Simulation summary

crystal; space group; theory; remark; result
Ag3P; Pmmn; r2SCAN; -; calculated band gap 0.00 eV
Rb3ClBr2; P-3m1; HSE06; without LO-TO splitting; highest zone-center phonon frequency 132 cm⁻¹